DFT results

Compound, Symmetry, Case, Theory, Electron work function [eV], experiment
PdNiSi2(010), "Pmn21, #31", t_film = 5.4 Å, PBEsol, 4.96, -
ordered Sn0.25Si0.75C(11-20), "P3m1, #156", t_film = 4.8 Å, PBEsol, 5.03, -
SiC(11-20), "R-3m, #166", t_film = 9.3 Å, LDA, 5.03, SiC (phase not stated): work function 4.4 eV
WReCo2P2, Pmn21, "(100) surface, 5.7 Å film", PBEsol, 5.01, -